Ca2RuNbO6 (space group No. 12) by DFT-r2SCAN → net spin moment 0.10 μB per atom
Zr3CrSi4C8 (space group P1) by WC → net spin moment 0.04 μB per atom
Sc3Co2Ga (space group No. 123), AFM, alternating (110) planes by DFT-r2SCAN → net spin moment 0.00 μB per atom
Fe2AgGa3 (space group P4/mmm), spins alternating (110) planes by DFT-HSE06 → net spin moment 0.00 μB per atom